Calculated properties

According to revTPSS, Fe3Zn (Pm-3m) has a calculated density of 8.35 g/cm³ and a total density of states (TDOS) at E_F of 0.72 per eV per atom.
At the r²SCAN+U level, monoclinic Cu3 Li2 Na3 O12 Ti4 (C2/m) shows a calculated density of 4.21 g/cm³ and an energy above the lowest-energy combination of other phases of 2 meV/atom.
At the r²SCAN level, cubic O2 Ti1 (Fd-3m) shows a calculated density of 1.82 g/cm³, an energy above the lowest-energy combination of other phases of 137 meV/atom and an atomization energy per atom of 6.64 eV/atom. In the lab, O2 Ti1 (tetragonal) shows a density of 4.25 g/cm³ (theoretical (fully dense)) and a cohesive energy of 1905 kJ/mol (atomization energy at 0 K).
At the r²SCAN+rVV10 level, orthorhombic Pt1 Rb4 (Cmcm) shows a calculated density of 2.74 g/cm³, an atomization energy per atom of 1.89 eV/atom and a total density of states (TDOS) at E_F of 0.65 per eV per atom.
According to r²SCAN+U, orthorhombic LaVO3 has a calculated density of 6.50 g/cm³ and an energy above the lowest-energy combination of other phases of -62 meV/atom.
At the r²SCAN level, CdZn2TeIBr3 (Imm2) shows a calculated density of 4.59 g/cm³, an energy above the lowest-energy combination of other phases of 41 meV/atom and an atomization energy per atom of 2.27 eV/atom.
At the r²SCAN level, Hf3TiB2C3 (P3m1) shows a calculated density of 10.58 g/cm³, an energy above the lowest-energy combination of other phases of 76 meV/atom, an atomization energy per atom of 7.60 eV/atom and a total density of states (TDOS) at E_F of 0.19 per eV per atom.
At the r²SCAN level, cubic Pt1 S1 Sn1 (P213) shows a calculated density of 9.79 g/cm³ and an energy above the lowest-energy combination of other phases of -101 meV/atom. Measurements on Pt1 S1 Sn1 (orthorhombic) find a density of 10.06 g/cm³ (X-ray density).
At the r²SCAN+rVV10 level, rhombohedral Ge1 Pb1 Sn2 Te4 (R3m) shows a calculated density of 6.86 g/cm³, an energy above the lowest-energy combination of other phases of 23 meV/atom and an atomization energy per atom of 3.27 eV/atom.
According to r²SCAN, tetragonal Cu2 Li3 Na1 Sn2 (I-42d) has a calculated density of 5.14 g/cm³, an energy above the lowest-energy combination of other phases of 57 meV/atom, an atomization energy per atom of 2.76 eV/atom and a total density of states (TDOS) at E_F of 0.31 per eV per atom.
According to r²SCAN, orthorhombic B1 N1 V2 (Cmcm) has a calculated density of 5.98 g/cm³, an energy above the lowest-energy combination of other phases of 41 meV/atom, an atomization energy per atom of 6.18 eV/atom and a total density of states (TDOS) at E_F of 0.43 per eV per atom.
According to HSE, triclinic B15 Bi7 Mg5 O40 Si1 (P1) has a calculated density of 6.15 g/cm³ and an energy above the lowest-energy combination of other phases of 44 meV/atom.
According to r²SCAN, BO (I-42d) has a calculated density of 1.54 g/cm³, an energy above the lowest-energy combination of other phases of 423 meV/atom and an atomization energy per atom of 6.21 eV/atom.
According to r²SCAN+rVV10, triclinic Ag1 Cs2 Ta1 Te4 (P-1) has a calculated density of 5.60 g/cm³, an energy above the lowest-energy combination of other phases of 30 meV/atom and an atomization energy per atom of 3.65 eV/atom.
At the r²SCAN+rVV10 level, Ag2Hg2CdTe4 (I-42m) shows a calculated density of 7.83 g/cm³, an energy above the lowest-energy combination of other phases of 85 meV/atom and an atomization energy per atom of 2.26 eV/atom.
At the GGA-PBEsol level, rhombohedral C2 Ti1 W1 (R-3m) shows a calculated density of 10.47 g/cm³, an energy above the lowest-energy combination of other phases of 107 meV/atom and a total density of states (TDOS) at E_F of 0.18 per eV per atom.
According to r²SCAN, Cd2Te3O8 (P1) has a calculated density of 5.44 g/cm³, an energy above the lowest-energy combination of other phases of 41 meV/atom and an atomization energy per atom of 3.61 eV/atom.
According to r²SCAN, orthorhombic Au1 In1 Si1 Te4 (P222) has a calculated density of 6.16 g/cm³, an energy above the lowest-energy combination of other phases of 59 meV/atom and an atomization energy per atom of 2.98 eV/atom.
At the r²SCAN level, orthorhombic Hf1 N1 Zr1 (Cmmm) shows a calculated density of 9.97 g/cm³, an energy above the lowest-energy combination of other phases of 9 meV/atom, an atomization energy per atom of 6.98 eV/atom and a total density of states (TDOS) at E_F of 0.41 per eV per atom.
At the r²SCAN+rVV10 level, triclinic Ag3 Cu1 Si2 Te6 (P1) shows a calculated density of 5.83 g/cm³, an energy above the lowest-energy combination of other phases of 24 meV/atom and an atomization energy per atom of 3.24 eV/atom.
At the r²SCAN level, triclinic K1 O8 Re2 Tl1 (P1) shows a calculated density of 5.76 g/cm³, an energy above the lowest-energy combination of other phases of 20 meV/atom and an atomization energy per atom of 5.23 eV/atom.
At the r²SCAN level, orthorhombic Ga1 O5 P1 Zn1 (Pnnm) shows a calculated density of 4.24 g/cm³, an energy above the lowest-energy combination of other phases of 79 meV/atom and an atomization energy per atom of 4.83 eV/atom.
At the r²SCAN level, FeSb2 (Pnnm) (no spin) shows a calculated density of 8.36 g/cm³ and an atomization energy per atom of 3.12 eV/atom. Experiment gives FeSb2 (seinajokite, marcasite type, Pnnm) a density of 8.27 g/cm³.
According to r²SCAN, monoclinic Cd2 O5 Te1 (C2/c) has a calculated density of 6.97 g/cm³, an energy above the lowest-energy combination of other phases of 13 meV/atom and an atomization energy per atom of 3.58 eV/atom.